NbW₃Se₇Te [P3m1, trigonal], neutral Se vacancy (VSe) (site 4 of 7), 48-atom cell, from the pure elements by optB88-vdW (remark: doubtful: it includes the strain energy of another functional's geometry) -> formation energy E_f 2.41 eV
KBa2O6I [R-3], neutral O vacancy, 30-atom cell, from the pure elements by SevenNet-0 (machine-learned potential) -> formation energy E_f 2.34 eV